{"formula": "low-density amorphous InGaZnO4 (4.75 g/cm³)", "case": "O atom (bonded to 2 In and 2 Zn; 2.56 Å from the defect) at an O vacancy holding two H (charge 0; as two H on metals; the missing O was bonded to 2 In and 1 Ga; nearest metals Ga at 1.7 Å, In at 2.0 Å, In at 2.4 Å, Ga at 3.3 Å and Zn at 3.8 Å)", "xc": "DFT (r2SCAN)", "remark": "not checked against measurements; a learned potential made the glass; with the core hole its sign may differ", "O 1s binding energy shift in the initial-state approximation, relative to the O mean in the pristine film [eV]": 0.17, "initial-state O 1s core-level binding energy shift relative to the same atom in the defect-free structure [eV]": 0.47}